Simulation summary

monolayer GaTe on W(111) was studied in r2SCAN+rVV10 (remark: the sheet didn't stay whole), where its work of separation without relaxation equals 2.944 J/m², its interlayer spacing at the contact equals 1.844 Å, its contact work function equals 4.232 eV and its E_vac(with sheet) − E_vac(without sheet) equals 0.376 eV.